First-principles data

Task: estimate the r2SCAN meta-GGA result for La2Pd6P3 in P-62m, hexagonal.
Answer: C11 196 GPa, C12 96.3 GPa, C13 100 GPa, C33 179 GPa and C44 51.6 GPa

Task: estimate the r2SCAN meta-GGA result for BaNiScS3 in P-1.
Answer: C24 9.7 GPa, C25 -1.0 GPa, C26 -0.5 GPa, C34 -2.1 GPa, C35 0.9 GPa and C36 0.6 GPa

Q: What does r2SCAN meta-GGA give for HfRhPdCu in Pmmm, orthorhombic?
A: The C11 is 289 GPa, the C12 is 173 GPa, the C13 is 150 GPa, the C22 is 285 GPa, the C23 is 136 GPa and the C33 is 276 GPa.

Task: estimate the r2SCAN+rVV10 result for Ag2GaAlTe4 in I-4.
Answer: C11 65.7 GPa, C12 41.5 GPa, C13 42.8 GPa, C33 60.7 GPa, C44 23.4 GPa and C66 24.0 GPa

Q: What does r2SCAN+U give for NiPtCrO6 in P-31c, trigonal?
A: The C11 is 293 GPa, the C12 is 147 GPa, the C13 is 123 GPa, the C33 is 192 GPa, the C44 is 92.4 GPa and the C15 is -20.2 GPa.

Q: What does r2SCAN meta-GGA give for La2NiAuZn in P21/m, monoclinic?
A: The C11 is 77.3 GPa, the C12 is 54.5 GPa, the C13 is 53.5 GPa, the C22 is 89.4 GPa, the C23 is 69.5 GPa and the C33 is 81.2 GPa.

Task: estimate the r2SCAN meta-GGA result for K3Ho(PO4)2 in P21/m, monoclinic.
Answer: C11 95.2 GPa, C12 22.9 GPa, C13 33.3 GPa, C22 128 GPa, C23 43.9 GPa and C33 157 GPa

Task: estimate the r2SCAN meta-GGA result for Pd2Pt3Ag in P-3m1, trigonal.
Answer: C11 335 GPa, C12 158 GPa, C13 151 GPa, C33 295 GPa, C44 39.3 GPa and C14 -13.3 GPa

Task: estimate the r2SCAN meta-GGA result for Ti2CuN in Cmcm, orthorhombic.
Answer: C11 339 GPa, C12 101 GPa, C13 103 GPa, C22 296 GPa, C23 114 GPa and C33 373 GPa

Q: What does r2SCAN meta-GGA give for LaVGe3 in P63/mmc, hexagonal?
A: The C11 is 204 GPa, the C12 is 59.4 GPa, the C13 is 40.1 GPa, the C33 is 143 GPa and the C44 is 65.5 GPa.

Q: What does r2SCAN meta-GGA give for GdGa2 in P6/mmm, hexagonal?
A: The C11 is 193 GPa, the C12 is 53.5 GPa, the C13 is 32.9 GPa, the C33 is 121 GPa and the C44 is 60.1 GPa.

Q: What does r2SCAN meta-GGA give for Rh2AuSi in P4/mmm, tetragonal?
A: The C11 is 346 GPa, the C12 is 153 GPa, the C13 is 153 GPa, the C33 is 276 GPa, the C44 is 68.0 GPa and the C66 is 47.2 GPa.

Task: estimate the r2SCAN meta-GGA result for Ca2Pd3AgAl4 in P-4m2, tetragonal.
Answer: C11 120 GPa, C12 57.2 GPa, C13 86.0 GPa, C33 104 GPa, C44 26.8 GPa and C66 18.0 GPa

Task: estimate the r2SCAN meta-GGA result for AgIn4 in I4/m.
Answer: C11 53.5 GPa, C12 44.3 GPa, C13 48.7 GPa, C33 47.1 GPa, C44 3.0 GPa and C66 1.7 GPa

Q: What does r2SCAN meta-GGA give for YIrAl2 in Cmcm, orthorhombic?
A: The C11 is 197 GPa, the C12 is 67.3 GPa, the C13 is 100 GPa, the C22 is 136 GPa, the C23 is 59.3 GPa and the C33 is 153 GPa.

Q: What does r2SCAN meta-GGA give for Ti2Ir9Zn in P4/mmm?
A: The C11 is 423 GPa, the C12 is 247 GPa, the C13 is 253 GPa, the C33 is 415 GPa, the C44 is 196 GPa and the C66 is 208 GPa.